DFT results

interstitial O defect in the near-interface region of an amorphous Al₂O₃/bixbyite In₂O₃(001) stack, 5.0 Å into the amorphous Al2O3 from interface 1, bonded to 2 Al + 1 O at charge 0, bonded to 3 Al at charge -2 | r²SCAN (remark: one site in one model; shallow levels aren't counted; its depth differs with its charge) | stable defect charge at EF = 0, with EF measured from the VBM of bixbyite In₂O₃: 0.00 e | equilibrium charge state (EF at the CBM of bixbyite-type In₂O₃): -2 e